{"formula": "bare Co(0001)", "case": "surface Co atom (bonded to 9 Co, and to Ga of the adsorbate; level with the adsorbate-free surface's top heavy atom; one of 3 alike) beside the adsorbed product of the step GaMe3 → GaMe2* + Me*, coverage 1.19 per nm²", "xc": "PBEsol ΔSCF on r2SCAN+rVV10 geometries", "remark": "its lab check passed, but had no case like this; its calibration, in a metal, may not carry over; the product may have lower forms; about the mean of a spin-split line", "binding energy of the Co 2p3/2 photoemission line (zero at the Fermi level, calibrated using one measured line) [eV]": 778.23}